compound & space group & case & method & remark & result \\
\hline
Al$_{15}$Ir$_{24}$La$_8$Si & Cmm2, #35 & - & DFT-PBEsol & - & volume 17.2 Å3/atom \\
Co$_4$MnTa & F$\bar{4}$3m, #216 & - & DFT-r2SCAN & - & ΔE$_f$ -0.15 eV atom⁻¹ \\
WC-type WN & - & (0001) surface & DFT-r2SCAN & - & specific surface energy 0.06 J m-2 \\
D03 AlFe$_3$ & - & (110) surface & DFT-r2SCAN & - & r2SCAN-calculated oxygen adsorption energy ΔE_O -1.178 eV \\
HfMgO$_3$ & R$\bar{3}$, #148 & - & DD-RSH-CAM with spin-orbit coupling & - & calculated DD-RSH-CAM minimum direct gap minus fundamental gap 0.00 eV \\
ScPr$_2$Si$_2$ & P4/mbm, #127 & (110) surface & DFT-r2SCAN & - & work function Φ 2.87 eV \\
K$_2$TeSe$_3$ & P2$_1$/c, #14 & - & r²SCAN+rVV10 & - & static dielectric constant for point-charge screening 6.6 \\
Cd$_4$Te$_3$Se & P$\bar{4}$3m, #215 & (210) surface & r²SCAN+rVV10 & - & specific surface energy 0.57 J m-2 \\
ScTeSe4 & C2/m & - & rev-vdW-DF2 & - & total magnetic moment per atom 0.00 μB per atom \\
Sn$_5$Ir$_3$Ac$_2$ & Ibam, #72 & (010) surface & DFT-r2SCAN & on (010), O next to Ac, H to Ac and Ir & dissociation barrier of adsorbed H$_2$O (r2SCAN) 0.46 eV; transition-state energy E$_{TS}$ for dissociative adsorption of H$_2$O (r²SCAN) -0.306 eV \\
fluorite-type Sn$_2$Pt & - & (211) surface & DFT (LDA) & - & specific surface energy 0.90 J m-2 \\
PbMg₁₅Ta₈N₂₄ & P1, triclinic & start: r²SCAN & GW (G₀W₀@r²SCAN) & - & calculated energy gap 3.18 eV \\
Ti$_3$Pb$_2$O$_8$ & C2/m, #12 & Fe$_\text{Ti}$ & r²SCAN+rVV10, against HSE06's band edges & - & donor CTL below the CB minimum 2.15 eV; acceptor level position above E$_v$ 0.82 eV; depth of the defect's deepest level from the nearer band edge 0.82 eV \\
PdSiSe3 & C2/m & interstitial S & the study of a defect (r²SCAN+rVV10, against HSE06's band edges) & - & defect formation enthalpy at mid-gap E$_F$ under the growth conditions most favourable to the defect 1.96 eV; midgap interstitial formation energy E$_{form}$ relative to the elemental phase 1.38 eV \\
Co$_2$YSi$_2$ & I4/mmm, #139 & - & DFT-r2SCAN & - & degree of current spin polarization (negative when minority-spin dominated) 0.00 %; ħω_p (minimum over directions) 3.47 eV; plasma frequency maximized over polarization directions 5.08 eV; ρλ product 14.9 10⁻¹⁶ Ω m²; ρλ along the best axis 10.8 10⁻¹⁶ Ω m²; resistivity scaling figure of merit ρ$_0$ × λ (worst axis) 18.3 10⁻¹⁶ Ω m² \\
ZnNb$_{18}$Si$_6$C$_5$ & C2/m, #12 & no spin & DFT-r2SCAN & - & ΔE$_f$ -0.57 eV atom⁻¹ \\